Simulation summary

[r²SCAN+rVV10 with HSE06 band edges] Sr2GeSe4 (Ama2), Sb on Ge's site: emission FWHM at 300 K for hole capture in charge state 0 = 0.39 eV